First-principles data

Within rev-vdW-DF2, SiHF2 adsorbed on Si-terminated Mo3Si(110) is found to have a minimum adsorbate–surface Si–Mo distance of 2.50 Å, a shortest Si(adsorbate)–Si(surface) bond length of 2.77 Å, a minimum adsorbate–surface H–Mo distance of 1.83 Å, a d_F–Si of the adsorbed species of 1.62 Å and a d_Si–H of the adsorbed species of 1.71 Å.

SiH₂F(ads) on Mo₅Si₃(110) with Si termination was studied in rev-vdW-DF2, where its minimum adsorbate–surface Si–Mo distance equals 2.45 Å, its minimum adsorbate–surface H–Mo distance equals 1.82 Å, its d_F–Si of the adsorbed species equals 1.63 Å and its longest Si-H bond length in the adsorbate equals 1.64 Å.